Calculated properties

Within r2SCAN+rVV10, layered hexagonal Al0.67Sc0.33N doped with 16.7 cat% Ga, held flat (epitaxially strained to the (0001) plane of the wurtzite phase at -2% biaxial strain, single Al24Sc16Ga8N48 SQS) (remark: not checked against measurements) is found to have a total energy relative to the wurtzite-structure film of 410.9 meV per formula unit.
planar layered-hexagonal GaN, constrained flat (epitaxially strained to the (0001) plane of the wurtzite phase at +2% biaxial strain) was studied in RPA@r2SCAN on r2SCAN+rVV10 geometries (remark: not checked against measurements), where its total energy relative to the wurtzite-structure film equals 494.3 meV per formula unit.
layered hexagonal GaN doped with 8.33 cat% Y, held flat (epitaxially strained to the (0001) plane of the wurtzite phase at +3% biaxial strain, single Ga44Y4N48 SQS) was studied in r2SCAN+rVV10 (remark: not checked against measurements), where its total energy relative to the wurtzite-structure film equals 373.5 meV per formula unit.
Within r²SCAN, layered hexagonal AlN doped with 50 cat% Sc, held flat (epitaxially strained to the (0001) plane of the wurtzite phase at -2% biaxial strain, single Al24Sc24N48 SQS) (remark: not checked against measurements) is found to have a total energy relative to the wurtzite-structure film of 213.1 meV per formula unit.
Within GGA-PBEsol, layered hexagonal Al0.67Sc0.33N doped with 8.33 cat% Ga, held flat (epitaxially strained to the (0001) plane of the wurtzite phase at -1% biaxial strain, single Al28Sc16Ga4N48 SQS) (remark: not checked against measurements) is found to have a total energy relative to the wurtzite-structure film of 272.9 meV per formula unit.
layered hexagonal Al0.75Sc0.25N doped with 16.7 cat% Y, held flat (epitaxially strained to the (0001) plane of the wurtzite phase at +3% biaxial strain, single Al28Sc12Y8N48 SQS) was studied in HSE06 on r2SCAN+rVV10 geometries (remark: not checked against measurements), where its total energy relative to the wurtzite-structure film equals 98.0 meV per formula unit.
layered hexagonal AlN doped with 33.3 cat% In, held flat (epitaxially strained to the (0001) plane of the wurtzite phase at +3% biaxial strain, single Al32In16N48 SQS) was studied in GGA-PBEsol (remark: not checked against measurements), where its total energy relative to the wurtzite-structure film equals 308.7 meV per formula unit.
Within HSE06 on r2SCAN+rVV10 geometries, layered hexagonal Al0.75Sc0.25N doped with 16.7 cat% Ga, held flat (epitaxially strained to the (0001) plane of the wurtzite phase at 0% biaxial strain, single Al28Sc12Ga8N48 SQS) (remark: not checked against measurements) is found to have a total energy relative to the wurtzite-structure film of 331.8 meV per formula unit.
Within r²SCAN, layered hexagonal (held flat) GaN with Y on 33.3% of the cation sites (clamped to the wurtzite phase's (0001) plane at 0% biaxial strain, one quasi-random Ga32Y16N48 cell) (remark: not checked against measurements) is found to have a total energy relative to the wurtzite-structure film of 323.5 meV per formula unit.
layered hexagonal GaN doped with 4.17 cat% B, held flat (epitaxially strained to the (0001) plane of the wurtzite phase at -1% biaxial strain, single Ga46B2N48 SQS) was studied in r2SCAN+rVV10 (remark: not checked against measurements), where its total energy relative to the wurtzite-structure film equals 584.7 meV per formula unit.
Within r2SCAN+rVV10, layered hexagonal GaN doped with 8.33 cat% B, held flat (epitaxially strained to the (0001) plane of the wurtzite phase at 0% biaxial strain, single Ga44B4N48 SQS) (remark: not checked against measurements) is found to have a total energy relative to the wurtzite-structure film of 484.7 meV per formula unit.
planar layered-hexagonal ZnO, constrained flat (epitaxially strained to the (0001) plane of the wurtzite phase at 0% biaxial strain) was studied in HSE06 on r2SCAN+rVV10 geometries (remark: not checked against measurements), where its total energy relative to the wurtzite-structure film equals 286.3 meV per formula unit.
Within HSE06 on r2SCAN+rVV10 geometries, layered hexagonal AlN doped with 16.7 cat% B, held flat (epitaxially strained to the (0001) plane of the wurtzite phase at -2% biaxial strain, single Al40B8N48 SQS) (remark: not checked against measurements) is found to have a total energy relative to the wurtzite-structure film of 433.5 meV per formula unit.
Within DFT-LDA, layered hexagonal (held flat) GaN with La on 16.7% of the cation sites (clamped to the wurtzite phase's (0001) plane at 0% biaxial strain, one quasi-random Ga40La8N48 cell) (remark: not checked against measurements) is found to have a total energy relative to the wurtzite-structure film of 446.5 meV per formula unit.
layered hexagonal AlN doped with 25 cat% Sc, held flat (epitaxially strained to the (0001) plane of the wurtzite phase at -3% biaxial strain, single Al36Sc12N48 SQS) was studied in GGA-PBEsol (remark: not checked against measurements), where its total energy relative to the wurtzite-structure film equals 482.7 meV per formula unit.
layered hexagonal ZnO doped with 16.7 cat% Mg, held flat (epitaxially strained to the (0001) plane of the wurtzite phase at -2% biaxial strain, single Zn40Mg8O48 SQS) was studied in GGA-PBEsol (remark: not checked against measurements), where its total energy relative to the wurtzite-structure film equals 318.0 meV per formula unit.